First-principles data

According to r2SCAN, low-density amorphous InGaZnO4 (mass density 5.24 g/cm³) containing an H_i defect (defect charge -1, In–H bond of 1.75 Å, H to nearest O 2.59 Å) (remark: a learned potential made the glass; this method's wavenumbers just missed their lab check) has a largest harmonic wavenumber of the hydrogen vibrations of 1718 1/cm and a net Bader charge of H of -0.36 e.